{"formula": "SnPb5S4Se2", "sg": "P2/m", "case": "neutral point defect v_Se (site 1 of 2), 24 atoms per supercell, pure elements as reference", "xc": "PET-MAD-S 1.6 (machine-learned potential)", "formation energy E_f [eV]": 2.60}
{"formula": "HfTiSSe3", "sg": "P3m1", "case": "neutral point defect v_S, 24 atoms per supercell, pure elements as reference", "xc": "PBE+D3(BJ)", "formation energy E_f [eV]": 4.18}
{"formula": "LiPF6", "sg": "R-3", "case": "neutral point defect Li_i, (0001) biaxial strain ε = +3% (indexed on the ordered crystal's axes), 32 atoms per cell, elemental reference states", "xc": "PBEsol+D3", "formation energy E_f [eV]": -0.31}
{"formula": "Na2CdPb", "sg": "F-43m", "case": "neutral point defect v_Cd, 32 atoms per supercell, pure elements as reference", "xc": "r2SCAN", "remark": "doubtful: it includes the strain energy of another functional's geometry", "formation energy E_f [eV]": 0.61}
{"formula": "Ti2Co3Al3", "sg": "P-4m2", "case": "neutral point defect v_Ti (next to 8 Al and 4 Co), 32 atoms per supercell, pure elements as reference", "xc": "LDA", "remark": "doubtful: it includes the strain energy of another functional's geometry", "formation energy E_f [eV]": 1.71}
{"formula": "ordered Si0.5Ge0.125Sn0.375", "sg": "Cm", "case": "neutral point defect Sn_Ge, 32 atoms per supercell, pure elements as reference", "xc": "SevenNet-0 (machine-learned potential)", "formation energy E_f [eV]": 0.33}
{"formula": "WMo3S7Se", "sg": "P3m1", "case": "neutral point defect Mo_W, 48 atoms per supercell, pure elements as reference", "xc": "r²SCAN+D3(BJ)-ATM", "remark": "doubtful: it includes the strain energy of another functional's geometry", "formation energy E_f [eV]": -0.22}
{"formula": "GeSi2C2Sn", "sg": "P3m1", "case": "neutral point defect Si_Sn (site 2 of 2), 36 atoms per supercell, pure elements as reference", "xc": "LDA", "remark": "doubtful: it includes the strain energy of another functional's geometry", "formation energy E_f [eV]": -1.53}
{"formula": "GeSi4C4Sn", "sg": "P3m1", "case": "neutral C vacancy (site 1 of 4), 30-atom cell, from the pure elements", "xc": "r²SCAN+rVV10", "remark": "doubtful: it includes the strain energy of another functional's geometry", "formation energy E_f [eV]": -1.33}
{"formula": "PtNiGeSi", "sg": "P21/m", "case": "neutral Pt vacancy, 32-atom cell, from the pure elements", "xc": "r²SCAN+rVV10", "remark": "doubtful: it includes the strain energy of another functional's geometry", "formation energy E_f [eV]": 2.48}
{"formula": "B1 YAs", "case": "neutral point defect Li_i, Y-rich environment, 32 atoms per supercell", "xc": "AM05", "remark": "doubtful: it includes the strain energy of another functional's geometry", "formation energy E_f [eV]": 0.40}
{"formula": "phenacite-type Ge3N4", "case": "neutral point defect v_Ge, Ge-rich environment, 28 atoms per supercell", "xc": "BLYP+D3", "remark": "doubtful: it includes the strain energy of another functional's geometry", "formation energy E_f [eV]": 7.48}
{"formula": "LaYAl2O6", "sg": "R32", "case": "neutral point defect Y_La, 40 atoms per supercell, pure elements as reference", "xc": "SevenNet-l3i5 (machine-learned potential)", "formation energy E_f [eV]": 0.14}
{"formula": "VTiSi2", "sg": "Pmmm", "case": "neutral point defect Va_Ti, 32 atoms per supercell, pure elements as reference", "xc": "r2SCAN", "formation energy E_f [eV]": 2.18}
{"formula": "β-Si3N4", "case": "neutral point defect v_N (site 2 of 2), Si-rich environment, 28 atoms per supercell", "xc": "PBEsol", "formation energy E_f [eV]": 3.35}
{"formula": "Cd4Hg2S3Se3", "sg": "P3m1", "case": "neutral point defect Li_i, 36 atoms per supercell, pure elements as reference", "xc": "PBE", "formation energy E_f [eV]": -1.12}
{"formula": "ordered Ge1.5Si1.5N4", "sg": "R-3m", "case": "neutral point defect v_Si (6-fold site), 28 atoms per supercell, pure elements as reference", "xc": "PET-OMat-S (machine-learned potential)", "formation energy E_f [eV]": 8.96}
{"formula": "SnGe2N4", "sg": "Pm", "case": "neutral point defect Ge_Sn (site 2 of 2), 28 atoms per supercell, pure elements as reference", "xc": "WC", "remark": "doubtful: it includes the strain energy of another functional's geometry", "formation energy E_f [eV]": -1.13}
{"formula": "Ta2NbC3", "sg": "P-3m1", "case": "neutral point defect v_Nb, 24 atoms per supercell, pure elements as reference", "xc": "PBE", "formation energy E_f [eV]": 4.22}
{"formula": "ordered W0.5Mo0.5N", "sg": "Pmc21", "case": "neutral point defect v_Mo, 32 atoms per supercell, pure elements as reference", "xc": "PBEsol", "formation energy E_f [eV]": 0.71}
{"formula": "Zr3GeO8", "sg": "I-42m", "case": "neutral point defect v_Zr (4-fold site), 24 atoms per supercell, pure elements as reference", "xc": "PET-OMat-S (machine-learned potential)", "formation energy E_f [eV]": 16.08}
{"formula": "HgZn7S6Te2", "sg": "P3m1", "case": "neutral point defect Te_S (site 2 of 6), 48 atoms per supercell, pure elements as reference", "xc": "PBE", "remark": "doubtful: it includes the strain energy of another functional's geometry", "formation energy E_f [eV]": 1.18}
{"formula": "CaI2", "sg": "Pnnm", "case": "neutral point defect H_i, Ca-rich environment, 24 atoms per supercell", "xc": "r2SCAN", "formation energy E_f [eV]": 2.19}
{"formula": "K4Na2Al2As3P", "sg": "P1", "case": "neutral Na vacancy, 24-atom cell, from the pure elements", "xc": "PBE", "formation energy E_f [eV]": 1.35}